With PBEsol+D3(BJ)-ATM, we obtain for Cs2NaInH6 in Fm-3m (at 1.5 GPa) a lowest optical-branch frequency at the BZ center (negative for an imaginary mode) of 86.83 cm-1, an average ε∞ of 4.368, a long-wavelength index of refraction (isotropic average) of 2.090 and an extraordinary minus ordinary refractive index of 0.000.
With PET-OMat-S (machine-learned potential), we obtain for CrCdInF6 in P312 a lowest optical-branch frequency at the BZ center (negative for an imaginary mode) of 54.67 cm-1.
With SevenNet-l3i5+D3(BJ) (machine-learned potential), we obtain for LuScSe2BrCl in Pmm2 (on the lattice of LuScS2BrCl) a lowest optical-branch frequency at the BZ center (negative for an imaginary mode) of 33.87 cm-1.
With DFT-HSE06, we obtain for CaS2 in Cmcm a lowest optical-branch frequency at the BZ center (negative for an imaginary mode) of -53.95 cm-1.